First-principles data

At the HSE06 ΔSCF on r²SCAN+rVV10 geometries level, a C atom (in C4H10AlO3; bonded to 2 H, C and Al) of the adsorbed product of the step O-AlEt2* + O3 → O-AlEt(OOOEt)* (earlier: AlEt3 monomer binds at O-H and loses Et as C2H6) on α-cristobalite SiO2(101) surface with 4.9 single silanol groups per nm² (coverage 0.61 per nm²) (remark: its lab check passed, but had no case like this; the product may have lower forms) shows a BE(C 1s) relative to E_vac of the surface prior to adsorption (single-line experimental calibration) of 289.01 eV. According to DFT (r2SCAN), an Au interstitial defect (Au_i) in Al7 Ga1 N8 (space group Cm, monoclinic) (an ordered alloy) (remark: this charge state isn't settled) has an Au–N nearest-neighbour bond length for charge +2 of 1.92 angstrom. According to DD-PBE0 on HSE06 geometries, the vacancy–S complex (VGe–SGe) in germanium (at the measured lattice, charge -1, spin 1/2, about Cs symmetry, nucleus: Ge with 4 Ge at 2.45 to 2.46 Å, 4.28 Å from the atom with the most spin, mean of 2 alike) (remark: probably depends on the cell's size; sensitive to the k-mesh) has a net spin within the atom's Voronoi cell of 0.020 electrons. At the r²SCAN molecular dynamics level, one impact of a neutral 75 eV Ar atom on fluorinated monoclinic HfO2(-111) surface with 18.3 F atoms per nm² (incident along the normal, aimed at a point 0.1 Å from the middle of the widest gap between the top atoms, on a line that passes 1.73 Å from F 1.0 Å above the top and 1.85 Å from F 0.3 Å above the top, slab at 0 K, depths below the host's highest atom, negative above it) (remark: one trajectory, not a mean) shows a potential energy change ΔV at 483.7 fs along the trajectory of 21.03 eV. According to DFT (PBEsol), the band of the Ga-O stretch of O bonded to Ga and Si (mixed with the Si-O stretch of O bonded to Ga and Si; one mode per cell) at the reacting site after the step O-H* + SiMe3(NMe2) → O-SiMe3* + HNMe2 on saturated GaAs(110) with one Ga–OH bond per topmost Ga and one As–H bond per topmost As (1.4 nm² cell) (remark: not checked against measurements; the product may have lower forms; rough, from few k-points) has an infrared band strength per cell, summed over the two in-plane axes of 86 km/mol. At the DFT (r2SCAN) level, an O atom (bonded to 1 In and 3 Ga; 3.15 Å from the defect) at an O vacancy with one H 3.6 Å away (charge -1; as H on metal; the missing O was bonded to 1 In and 2 Ga; the metals nearest to the vacant site are In at 1.5 Å, Ga at 1.7 Å, In at 2.5 Å, Ga at 3.0 Å and Ga at 3.3 Å) in amorphous In-Ga-O with In:Ga = 1:2 (remark: not checked against measurements; a learned potential made the glass; metals trap two of the electrons, and in HSE06 such forms are almost never as stable as charge +1; without the cell's charged background, about 0.2 eV higher per unit of positive charge; with the core hole its sign may differ) shows an initial-state O 1s core-level binding energy shift relative to the O average in the defect-free film of -0.30 eV and an initial-state O 1s core-level shift (CLS) from the same atom's binding energy in the pristine structure of -0.43 eV. At the RPBE//rev-vdW-DF2 level, CH3C(CH2)NH2 adsorbed on Al/Cu-terminated η2-CuAl(001) (axes b < c < a) (remark: the same calculation in rev-vdW-DF2 missed its lab check) shows a chemisorption or physisorption energy (negative if bound) of -1.01 eV and a formation energy referenced to gas-phase CH4, NH3 and H2 of 2.64 eV. At the HISS level, a near-interface C dangling bond with three Si neighbours in SiO2 on the polar 4H-SiC surfaces (0.8 Å into the 4H-SiC from interface 2, the C face, (000-1), of 4H-SiC against SiO2, total charge -1, reaction: C-H → bare C + H in a nearby bond) (remark: one path at one site in one model; the bonds that change differ from those named; the products have a lower arrangement; the same calculation in HSE06 missed its lab check) shows an energy of the final state relative to the neutral passivated site alone and an electron at the conduction edge of 4H-SiC of 3.77 eV. At the harmonic transition-state theory on optB88-vdW//rev-vdW-DF2 level, the splitting of surface-bound CH3OH into surface-bound CH3O and one hydrogen adatom on ruthenium (0001) precovered with methylcyclopentadienyl at an areal density of 1.9 nm⁻² (1.59 nm² cell) (remark: the same calculation in rev-vdW-DF2 missed its lab check on clean surfaces' barriers; any barrier to entering the layer is left out) shows a log10 of the probability of reaction per impinging gas molecule at 300 °C, provided the layer does not block it of -2.0. At the hybrid DFT (HSE06) level, O interstitial near the m-HfO2(001)/a-SiO2 interface (0.3 Å into the monoclinic HfO2 from interface 2, bonded to 2 Si at charge +2, bonded to 2 Si at charge -2) (remark: one site in one model; the defect moves or rebonds away from this site; its depth differs with its charge) shows a total spin moment in charge state +1 of 1 μ_B, an O–Si bond length, the shortest bond of the O atom, in charge state +1 of 1.602 angstrom, an IAO charge of the O atom, charge state +1 of -0.92 e and a maximum Hirshfeld spin moment on a single atom (O), charge state +1 of 0.57 μ_B. At the hybrid DFT (HSE06) level, N vacancy close to the GaN(1-100)/SiO2 interface (6.2 Å into the GaN from interface 1, at a site bonded to 4 Ga) (remark: one site in one model; this method missed its lab check) shows a trap energy E_T − E_v in GaN band-edge reference, vertical transition +1 → 0 of 3.57 eV, an E_relax after vertical transition (+1 → 0) of 0.64 eV, a trap energy E_T − E_v in GaN band-edge reference, vertical transition 0 → +1 of 2.16 eV, an E_relax after vertical transition (0 → +1) of 0.77 eV and a ΔQ (+1/0) of 3.2 amu^½ Å. At the r²SCAN+rVV10 level, the reaction Si-N + HBr → Si-Br + H-N of one molecule with one Si-N bond in amorphous SiOCN containing 11 atomic percent hydrogen (modeled as Si40O40N18C10H14) (at one 1.75 Å bond picked for a low transition state and for a low product, with the attacked Si bonded to 2 O and 2 N, and the leaving N to 3 Si at angles of 125° and 126° to the bond) (remark: this method missed its lab check on reaction energies; the glass is a bond-switching model) shows an overall reaction energy from the free gas molecule and guest-free glass to the product (negative if downhill) of -0.98 eV. According to r²SCAN+rVV10, a SrTiO3-based perovskite alloy with 4 Ca on the Sr sublattice and 4 Hf on the Ti sublattice per 8 formula units (one quasi-random cell, stress-free, space group P1) (remark: not checked against measurements) has a computed bandgap energy of 3.07 eV. According to LAK with a full core hole on r²SCAN geometries, an O atom (neighbours Ga at 1.88 Å (which has 4 O), Ga at 1.98 Å (4 O), Zn at 2.00 Å (4 O)) in amorphous Ga-Zn-O with Ga:Zn = 5:1 (defect-free, quenched sample 8, 1 eV broadening, energy scale calibrated to ZnO's measured peak) (remark: not checked against measurements; a learned potential made the glass) has an O K-edge σ_abs at peak 1 of 3 of 1.28 Mb, an O K-edge XANES peak height (absolute cross section, 2nd of 3 peaks) of 0.64 Mb and an O K-edge XANES intensity at the top of peak 3 of 3 (as a cross section) of 0.53 Mb. At the RPBE on rescaled r²SCAN geometries level, a freestanding nanowire (growth direction [0001], diameter 1 nm) of rhenium (space group P63/mmc, hexagonal) (24 atoms per repeat) (remark: this method missed its lab check on elements' work functions) shows a work function of 4.32 eV. According to hybrid DFT (HSE06), a near-interface Ge dangling bond with three Ge–Si back bonds in the SiO2/unstrained Si0.75Ge0.25(001) system (0.5 Å into the Si0.75Ge0.25 from interface 2, total charge 0, reaction: Ge• + NH3 → Ge-NH2 + H) (remark: one path at one site in one model; the bonds that change differ from those named; the released atom ends up bonded, not free; an end point may not be fully relaxed; not checked against measurements) has an energy of the transition state with respect to the neutral dangling bond plus free NH3 of 1.82 eV. At the HSE06-D3(BJ)//r²SCAN+rVV10 level, the reaction Hf(CH3CN)* + CH3CN(g) → Hf(CH3CN)2* at a top Hf atom (originally bonded to 6 F) on (100) surface of HfF4 (1.52 nm² cell) (remark: not checked against measurements; a state may be metastable) shows a reaction energy for uptake of the ligand of -0.93 eV. According to RPBE//r²SCAN+rVV10, the reaction N(g) → N(surface) on initially unpassivated rhodium (100) surface with nitrogen adsorbed to an areal density of 0.9 atoms/nm² (1.15 nm² cell) (remark: r2SCAN+rVV10 missed its lab check) has a mean energy of reaction for building up this coverage from zero of -5.19 eV. According to PBEsol ΔSCF on r²SCAN+rVV10 geometries, a surface Ti atom (bonded to 5 O, and to O of the adsorbate; 0.7 Å below the adsorbate-free surface's top heavy atom) beside intact adsorbed acetic acid on clean anatase-TiO2(101) slab (coverage 0.86 per nm²) (remark: less sure for a transition metal in a compound) has a Ti 2p3/2 chemical shift referenced to the substrate's own Ti 2p3/2 line of 0.14 eV. At the PBE0-D3(BJ) on r²SCAN+rVV10 geometries level, the reaction Sn-O + H2O → Sn-OH + H-O of one molecule with one Sn-O bond in amorphous ZnSnO3 (at one 2.29 Å bond picked for a low product, with the attacked Sn bonded to 6 O, and the leaving O to 2 Zn and 2 Sn at angles of 97°, 102° and 133° to the bond) (remark: a learned potential made the glass) shows a computed zone-center band gap of the bare supercell before adding the molecule of 3.16 eV and a computed Γ-point electronic gap of the cell in the initial state (molecule in place, not yet reacted) of 3.11 eV. According to r²SCAN+rVV10, ZrO2 (polar orthorhombic, No. 29) doped with Y and W on 6.25% and 3.12% of the cation sites respectively (stress-free, one quasi-random Zr29Y2WO64 cell) has an effective number of nearest neighbors of Y of 6.7, an average bond length l_av of Y of 2.263 angstrom, an effective number of nearest neighbors of Zr of 6.7, an average bond length l_av of Zr of 2.146 angstrom, an effective number of nearest neighbors of W of 6.1 and an average bond length l_av of W of 1.964 angstrom. According to RPBE on r²SCAN geometries, Li substituting for Zr in amorphous Ni50Zr50 (mean over sites) (remark: not checked against measurements; a learned potential made the glass; only 1 site gave a value; sites were chosen for an easy hop of the host's atom) has an impurity–vacancy binding energy with a neighboring V_Zr (positive values mean attraction) of -0.10 eV and a ΔE‡ for the hop into a neighboring Zr vacancy of 0.13 eV. At the B3LYP-D4/C-PCM level, the transition state in the aqueous oxidation of the Si-Si bond of Si(SiH3)(OH)2-SiH3 (a cluster model of silicon) by Br2 (3 further explicit waters, etchant at 1 mol/L, one-step oxidation; at this point: 2 Si-Br bonds form, Si-Si breaks and Br-Br breaks) shows a distance between the central Si and the leaving Si of 2.527 angstrom, an imaginary frequency magnitude of 140 cm^-1, a forming Si–Br bond distance of 3.074 angstrom and a ∠(incoming group···central atom–leaving group) of 62 degrees. At the r²SCAN on HSE06 geometries level, Al on Hf's site next to W on Hf's site in HfZrO4 (space group Pc) (polar orthorhombic phase, Hf and Zr in alternate (001) planes, charge -1, spin 1, about C1 symmetry, nucleus: O with 1 W at 2.09 Å, 2 Zr at 2.14 to 2.29 Å and 1 Hf at 2.25 Å, 2.09 Å from the atom with the most spin) (remark: the sign means little, as η is near 1) shows an electric quadrupole interaction constant eQV_zz/h of O-17 of 1.51 MHz.